Calculated properties

Compound	Symmetry	Case	Method	Remark	Result
Ge	Fd-3m, no. 227	Ge-site N at a perfect (undissociated) screw dislocation, Burgers vector 1/2⟨110⟩, line along ⟨110⟩, core structure: glide set, reconstructed with a double period, one defect per 16.1 Å of line	HSE06 on r2SCAN geometries	the same calculation in r2SCAN missed its lab check in Si; an electronic state is unsure	defect–dislocation binding energy for q = -1, positive for attraction 1.67 eV
Si	Fd-3m, no. 227	interstitial Ar at the perfect screw dislocation, Burgers vector 1/2⟨110⟩, line along ⟨110⟩, core structure: glide set, reconstructed with a double period, one defect per 15.4 Å of line	dielectric-dependent r2SCAN hybrid on r2SCAN geometries	the same calculation in r2SCAN missed its lab check; the core shifts or is rebuilt, so it depends on the defects' spacing	defect–dislocation binding energy for q = 0, positive for attraction 5.50 eV